{"formula": "CaAl2Si2-type BaMg2As2", "sg": "P-3m1", "case": "T/K = 300", "xc": "r²SCAN+rVV10", "median free path (heat carriers) [nm]": 43, "median speed (heat carriers) [km/s]": 2.4, "median lifetime (heat carriers) [ps]": 16}
{"formula": "Al2Se3 (aluminum selenide)", "sg": "Cc", "case": "T/K = 300", "xc": "DFT (r2SCAN)", "median free path (heat carriers) [nm]": 85, "median speed (heat carriers) [km/s]": 2.1, "median lifetime (heat carriers) [ps]": 37}
{"formula": "paramontroseite VO2", "sg": "Pnma", "case": "at 300 K", "xc": "r²SCAN+U", "median free path (heat carriers) [nm]": 47, "median speed (heat carriers) [km/s]": 3.6, "median lifetime (heat carriers) [ps]": 8.5}
{"formula": "Mg3BiSb", "sg": "P21/m", "case": "at 300 K", "xc": "r²SCAN+rVV10", "median free path (heat carriers) [nm]": 67, "median speed (heat carriers) [km/s]": 1.7, "median lifetime (heat carriers) [ps]": 35}
{"formula": "MgZn3Se4", "sg": "I-42m", "case": "at 300 K", "xc": "DFT (r2SCAN)", "median free path (heat carriers) [nm]": 160, "median speed (heat carriers) [km/s]": 2.2, "median lifetime (heat carriers) [ps]": 59}
{"formula": "CsH2AsO4", "sg": "Fdd2", "case": "at 300 K", "xc": "DFT (r2SCAN)", "median free path (heat carriers) [nm]": 6.5, "median speed (heat carriers) [km/s]": 1.9, "median lifetime (heat carriers) [ps]": 3.3}
{"formula": "A-type dysprosium oxide", "case": "T/K = 300", "xc": "DFT (r2SCAN)", "median free path (heat carriers) [nm]": 16, "median speed (heat carriers) [km/s]": 3.1, "median lifetime (heat carriers) [ps]": 5.7}
{"formula": "FeAsP", "sg": "Pmn21", "case": "T/K = 300", "xc": "DFT (r2SCAN)", "median free path (heat carriers) [nm]": 59, "median speed (heat carriers) [km/s]": 3.5, "median lifetime (heat carriers) [ps]": 17}
{"formula": "rock salt calcium telluride", "case": "T/K = 300", "xc": "r²SCAN+rVV10", "median free path (heat carriers) [nm]": 50, "median speed (heat carriers) [km/s]": 2.1, "median lifetime (heat carriers) [ps]": 26}
{"formula": "GdSI", "sg": "Pmmn", "case": "T/K = 600", "xc": "r²SCAN+rVV10", "median free path (heat carriers) [nm]": 3.2, "median speed (heat carriers) [km/s]": 1.5, "median lifetime (heat carriers) [ps]": 2.2}
{"formula": "MoO(PO4)", "sg": "Cc", "case": "T/K = 300", "xc": "r²SCAN+U", "median free path (heat carriers) [nm]": 33, "median speed (heat carriers) [km/s]": 3.1, "median lifetime (heat carriers) [ps]": 9.2}
{"formula": "AlSbO4 (aluminum antimonate)", "sg": "Cmmm", "case": "T/K = 300", "xc": "DFT (r2SCAN)", "median free path (heat carriers) [nm]": 73, "median speed (heat carriers) [km/s]": 4.6, "median lifetime (heat carriers) [ps]": 15}
{"formula": "MgSn4Te5", "sg": "R-3m", "case": "T/K = 300", "xc": "r²SCAN+rVV10", "remark": "These force constants put the top of the spectrum at 202 cm⁻¹, where frozen waves give 222, so the fit is doubtful", "median free path (heat carriers) [nm]": 4.1, "median speed (heat carriers) [km/s]": 1.4, "median lifetime (heat carriers) [ps]": 3.1}
{"formula": "calcite-type cadmium carbonate", "case": "T/K = 300", "xc": "DFT (r2SCAN)", "median free path (heat carriers) [nm]": 16, "median speed (heat carriers) [km/s]": 2.3, "median lifetime (heat carriers) [ps]": 6.6}
{"formula": "Ni5O8", "sg": "C2/m", "case": "T/K = 300", "xc": "r²SCAN+U", "median free path (heat carriers) [nm]": 130, "median speed (heat carriers) [km/s]": 4.0, "median lifetime (heat carriers) [ps]": 28}
{"formula": "ordered Mg0.5Hg0.5S", "sg": "Cm", "case": "T/K = 300", "xc": "DFT (r2SCAN)", "median free path (heat carriers) [nm]": 8.1, "median speed (heat carriers) [km/s]": 2.0, "median lifetime (heat carriers) [ps]": 3.8}
{"formula": "SrAgSeF", "sg": "P4/nmm", "case": "T/K = 300", "xc": "DFT (r2SCAN)", "median free path (heat carriers) [nm]": 2.5, "median speed (heat carriers) [km/s]": 1.7, "median lifetime (heat carriers) [ps]": 1.5}
{"formula": "scheelite-type yttrium arsenate", "case": "T/K = 300", "xc": "DFT (r2SCAN)", "median free path (heat carriers) [nm]": 29, "median speed (heat carriers) [km/s]": 3.4, "median lifetime (heat carriers) [ps]": 7.5}
{"formula": "YbBi2O4I", "sg": "P4/mmm", "case": "T/K = 300", "xc": "DFT (r2SCAN)", "median free path (heat carriers) [nm]": 19, "median speed (heat carriers) [km/s]": 1.9, "median lifetime (heat carriers) [ps]": 11}
{"formula": "Nd2TeS2", "sg": "P-3m1", "case": "at 300 K", "xc": "r²SCAN+rVV10", "median free path (heat carriers) [nm]": 27, "median speed (heat carriers) [km/s]": 2.0, "median lifetime (heat carriers) [ps]": 13}
{"formula": "Co4SnSe8", "sg": "F-43m", "case": "T/K = 300", "xc": "DFT (r2SCAN)", "median free path (heat carriers) [nm]": 83, "median speed (heat carriers) [km/s]": 2.3, "median lifetime (heat carriers) [ps]": 34}
{"formula": "ZnPdF6", "sg": "R-3", "case": "T/K = 300", "xc": "DFT (r2SCAN)", "median free path (heat carriers) [nm]": 24, "median speed (heat carriers) [km/s]": 2.9, "median lifetime (heat carriers) [ps]": 8.0}
{"formula": "Mg3SeO6", "sg": "R-3", "case": "T/K = 300", "xc": "DFT (r2SCAN)", "median free path (heat carriers) [nm]": 50, "median speed (heat carriers) [km/s]": 4.6, "median lifetime (heat carriers) [ps]": 10}
{"formula": "In7Te10", "sg": "R32", "case": "T/K = 600", "xc": "r²SCAN+rVV10", "median free path (heat carriers) [nm]": 42, "median speed (heat carriers) [km/s]": 1.4, "median lifetime (heat carriers) [ps]": 23}
{"formula": "Gd3CuSiS7", "sg": "P63", "case": "at 300 K", "xc": "DFT (r2SCAN)", "median free path (heat carriers) [nm]": 52, "median speed (heat carriers) [km/s]": 2.4, "median lifetime (heat carriers) [ps]": 19}
{"formula": "Sr2FeAlO6", "sg": "P4/mmm", "case": "at 300 K", "xc": "r²SCAN+U", "median free path (heat carriers) [nm]": 17, "median speed (heat carriers) [km/s]": 3.6, "median lifetime (heat carriers) [ps]": 5.4}
{"formula": "Zr2Pt2GaBi", "sg": "I-42d", "case": "T/K = 300", "xc": "DFT (r2SCAN)", "median free path (heat carriers) [nm]": 100, "median speed (heat carriers) [km/s]": 2.2, "median lifetime (heat carriers) [ps]": 35}
{"formula": "YCoC", "sg": "P42/mmc", "case": "T/K = 600", "xc": "DFT (r2SCAN)", "median free path (heat carriers) [nm]": 23, "median speed (heat carriers) [km/s]": 2.9, "median lifetime (heat carriers) [ps]": 8.8}
{"formula": "ZnSnF6 (zinc hexafluorostannate)", "sg": "R-3", "case": "T/K = 600", "xc": "DFT (r2SCAN)", "median free path (heat carriers) [nm]": 6.5, "median speed (heat carriers) [km/s]": 2.7, "median lifetime (heat carriers) [ps]": 2.4}
{"formula": "MnCr2F8", "sg": "I-42m", "case": "T/K = 600", "xc": "r²SCAN+U", "median free path (heat carriers) [nm]": 3.8, "median speed (heat carriers) [km/s]": 2.6, "median lifetime (heat carriers) [ps]": 1.4}
{"formula": "CuCo3Sn2S8", "sg": "Imm2", "case": "T/K = 300", "xc": "DFT (r2SCAN)", "median free path (heat carriers) [nm]": 120, "median speed (heat carriers) [km/s]": 3.0, "median lifetime (heat carriers) [ps]": 36}
{"formula": "Si2ON2 (disilicon dinitride oxide)", "sg": "Cmc21", "case": "T/K = 600", "xc": "DFT (r2SCAN)", "median free path (heat carriers) [nm]": 75, "median speed (heat carriers) [km/s]": 5.4, "median lifetime (heat carriers) [ps]": 12}